Calculated properties

Ca₃BiN (100)/Y₂Si₂O₇ (010) heterojunction | r2SCAN+rVV10 with HSE06 band edges | valence offset (film less substrate) 4.36 eV | conduction offset (film less substrate) -1.55 eV
Si (110) covered by Ni₃Ge | r2SCAN meta-GGA | interface energy 0.32 J/m²